First-principles data

formula	space group	method	result
SrMg4Zn	Pmma	DFT (r2SCAN)	mean Bader atomic volume of strontium 23.4 Å3; mean Bader atomic volume of magnesium 19.0 Å3; mean Bader atomic volume of zinc 53.6 Å3
TiMoNi₆	Pmm2	DFT (r2SCAN)	mean Bader atomic volume of titanium 8.9 Å3; mean Bader atomic volume of molybdenum 12.9 Å3; mean Bader atomic volume of nickel 11.7 Å3
BaCa₂MgSi₂O₈	P3̄	DFT (r2SCAN)	mean Bader atomic volume of barium 22.2 Å3; mean Bader atomic volume of calcium 11.7 Å3; mean Bader atomic volume of magnesium 4.5 Å3; mean Bader atomic volume of silicon 2.8 Å3; mean Bader atomic volume of oxygen 14.7 Å3
SrAu₃Sn₃	Pmmn	DFT (r2SCAN)	mean Bader atomic volume of strontium 20.1 Å3; mean Bader atomic volume of gold 25.8 Å3; mean Bader atomic volume of tin 23.7 Å3
VFe3Ni4	I4/mmm	DFT (r2SCAN)	mean Bader atomic volume of vanadium 9.4 Å3; mean Bader atomic volume of iron 11.0 Å3; mean Bader atomic volume of nickel 12.0 Å3
FeIr₅	Cmmm	DFT (r2SCAN)	mean Bader atomic volume of iron 9.1 Å3; mean Bader atomic volume of iridium 14.9 Å3
Sc6AuC4	Cmcm	DFT (r2SCAN)	mean Bader atomic volume of scandium 10.5 Å3; mean Bader atomic volume of gold 31.2 Å3; mean Bader atomic volume of carbon 18.7 Å3
Rb₂MnCl₄F₂	I4/mmm	r2SCAN+U+rVV10	mean Bader atomic volume of rubidium 26.5 Å3; mean Bader atomic volume of manganese 7.5 Å3; mean Bader atomic volume of chlorine 29.3 Å3; mean Bader atomic volume of fluorine 17.4 Å3
MgNbIrZn	F4̄3m	DFT (r2SCAN)	mean Bader atomic volume of magnesium 5.1 Å3; mean Bader atomic volume of niobium 14.6 Å3; mean Bader atomic volume of iridium 27.2 Å3; mean Bader atomic volume of zinc 15.6 Å3
WNi12Zn3	P4/mmm	DFT (r2SCAN)	mean Bader atomic volume of tungsten 13.0 Å3; mean Bader atomic volume of nickel 11.1 Å3; mean Bader atomic volume of zinc 10.5 Å3
Mg2IrSi	P63/mmc	DFT (r2SCAN)	mean Bader atomic volume of magnesium 6.1 Å3; mean Bader atomic volume of iridium 37.0 Å3; mean Bader atomic volume of silicon 17.2 Å3
L12 TaCo₃	Pm3̄m	DFT (r2SCAN)	mean Bader atomic volume of tantalum 12.3 Å3; mean Bader atomic volume of cobalt 11.7 Å3
RbSnSb	R3m	r2SCAN+rVV10	mean Bader atomic volume of rubidium 31.6 Å3; mean Bader atomic volume of tin 39.2 Å3; mean Bader atomic volume of antimony 44.3 Å3
CaNi₃AlB	P6/mmm	DFT (r2SCAN)	mean Bader atomic volume of calcium 12.6 Å3; mean Bader atomic volume of nickel 15.9 Å3; mean Bader atomic volume of aluminum 9.3 Å3; mean Bader atomic volume of boron 8.1 Å3
YAgAu	Cmcm	DFT (r2SCAN)	mean Bader atomic volume of yttrium 14.8 Å3; mean Bader atomic volume of silver 21.9 Å3; mean Bader atomic volume of gold 26.4 Å3
CaS₃O₁₀	P2₁/c	DFT (r2SCAN)	mean Bader atomic volume of calcium 11.9 Å3; mean Bader atomic volume of sulfur 3.9 Å3; mean Bader atomic volume of oxygen 16.1 Å3
Pd4Pt	I4/m	DFT (r2SCAN)	mean Bader atomic volume of palladium 14.6 Å3; mean Bader atomic volume of platinum 16.8 Å3
Hf₂Ni₂Be₁₅	R3̄m	DFT (r2SCAN)	mean Bader atomic volume of hafnium 14.1 Å3; mean Bader atomic volume of nickel 24.2 Å3; mean Bader atomic volume of beryllium 4.3 Å3
PdCu₁₄As	Amm2	DFT (r2SCAN)	mean Bader atomic volume of palladium 15.1 Å3; mean Bader atomic volume of copper 11.5 Å3; mean Bader atomic volume of arsenic 15.4 Å3
HoAu₂Si₂	I4/mmm	DFT (r2SCAN)	mean Bader atomic volume of holmium 16.6 Å3; mean Bader atomic volume of gold 21.6 Å3; mean Bader atomic volume of silicon 15.6 Å3
Zn2PaBr8	C2/m	r2SCAN+rVV10	mean Bader atomic volume of zinc 13.4 Å3; mean Bader atomic volume of protactinium 20.8 Å3; mean Bader atomic volume of bromine 39.2 Å3
MgPd₂Au₃	P1̄	DFT (r2SCAN)	mean Bader atomic volume of magnesium 5.5 Å3; mean Bader atomic volume of palladium 17.6 Å3; mean Bader atomic volume of gold 19.3 Å3
Rb2Pb(OH)6	R-3	DFT (r2SCAN)	mean Bader atomic volume of rubidium 24.6 Å3; mean Bader atomic volume of lead 14.0 Å3; mean Bader atomic volume of oxygen 16.8 Å3; mean Bader atomic volume of hydrogen 2.1 Å3
C₁₆H₁₆FN₃O₄	P1̄	r2SCAN+rVV10	mean Bader atomic volume of carbon 9.1 Å3; mean Bader atomic volume of hydrogen 5.5 Å3; mean Bader atomic volume of oxygen 15.5 Å3; mean Bader atomic volume of nitrogen 15.3 Å3; mean Bader atomic volume of fluorine 15.6 Å3
RbSb₂O₄(PO₄)	C2/c	DFT (r2SCAN)	mean Bader atomic volume of rubidium 25.9 Å3; mean Bader atomic volume of antimony 8.9 Å3; mean Bader atomic volume of phosphorus 2.7 Å3; mean Bader atomic volume of oxygen 15.0 Å3
Sc2PTe	R-3m	DFT (r2SCAN)	mean Bader atomic volume of scandium 11.4 Å3; mean Bader atomic volume of phosphorus 28.9 Å3; mean Bader atomic volume of tellurium 35.9 Å3
YMn4Se8	R-3m	DFT (r2SCAN)	mean Bader atomic volume of yttrium 15.3 Å3; mean Bader atomic volume of manganese 11.0 Å3; mean Bader atomic volume of selenium 32.1 Å3
EuCrO₃	Pnma	r2SCAN+U	mean Bader atomic volume of europium 14.6 Å3; mean Bader atomic volume of chromium 7.2 Å3; mean Bader atomic volume of oxygen 11.4 Å3
Fe2Ni2Cu	C2/m	DFT (r2SCAN)	mean Bader atomic volume of iron 10.9 Å3; mean Bader atomic volume of nickel 11.7 Å3; mean Bader atomic volume of copper 11.4 Å3
FeNiP₄	P2/m	DFT (r2SCAN)	mean Bader atomic volume of iron 9.6 Å3; mean Bader atomic volume of nickel 10.2 Å3; mean Bader atomic volume of phosphorus 14.9 Å3
RbTlAgCl₃	P2₁/m	r2SCAN+rVV10	mean Bader atomic volume of rubidium 27.4 Å3; mean Bader atomic volume of thallium 30.1 Å3; mean Bader atomic volume of silver 20.5 Å3; mean Bader atomic volume of chlorine 32.0 Å3
La3CoSn3	C2/m	DFT (r2SCAN)	mean Bader atomic volume of lanthanum 26.1 Å3; mean Bader atomic volume of cobalt 19.2 Å3; mean Bader atomic volume of tin 34.8 Å3